Within PBE with spin-orbit coupling, by independent particles and with the shift to r²SCAN's gap, at long wavelengths, ordered GaAs₀.₇₅P₀.₂₅ in P4̄3m (gap: own, wavelength: 589, thickness: 500) is found to have a n(0) (IPA, with SOC) of 3.41 and a long-wavelength birefringence in the independent-particle approximation with spin-orbit coupling of 0.000.